{"formula": "adsorbed SiBr3Cl on the silicon-terminated (210) surface of HfSi (indexed with b < c < a)", "xc": "detailed balance with unit sticking on optB88-vdW//rev-vdW-DF2", "remark": "the same calculation in rev-vdW-DF2 missed its lab check on binding energies", "log10 of the desorption rate constant in s⁻¹ (200 °C)": 7.2, "log10 of the desorption rate constant in s⁻¹ (300 °C)": 8.8, "log10 of the desorption rate constant in s⁻¹ (400 °C)": 9.9}
{"formula": "atomic Cl adsorbed on Al/Cu-terminated η2-CuAl(001) (axes b < c < a)", "xc": "detailed balance with unit sticking on r2SCAN+rVV10//rev-vdW-DF2", "remark": "the same calculation in rev-vdW-DF2 missed its lab check on binding energies", "log10 of the desorption rate constant in s⁻¹ (200 °C)": -29.5, "log10 of the desorption rate constant in s⁻¹ (300 °C)": -21.9, "log10 of the desorption rate constant in s⁻¹ (400 °C)": -16.6}
{"formula": "adsorbed CO2 on Ir(100)", "xc": "detailed balance with unit sticking on r2SCAN+rVV10//rev-vdW-DF2", "remark": "the same calculation in rev-vdW-DF2 missed its lab check on binding energies", "log10 of the desorption rate constant in s⁻¹ (200 °C)": 10.5, "log10 of the desorption rate constant in s⁻¹ (300 °C)": 11.6, "log10 of the desorption rate constant in s⁻¹ (400 °C)": 12.3}
{"formula": "CH3CHNCH3–NiSi(010) adsorption system (nickel/silicon surface termination, Miller indices in the b < a < c setting)", "xc": "detailed balance with unit sticking on RPBE//rev-vdW-DF2", "remark": "the same calculation in rev-vdW-DF2 missed its lab check on binding energies", "log10 of the desorption rate constant in s⁻¹ (200 °C)": 8.1, "log10 of the desorption rate constant in s⁻¹ (300 °C)": 9.9, "log10 of the desorption rate constant in s⁻¹ (400 °C)": 11.1}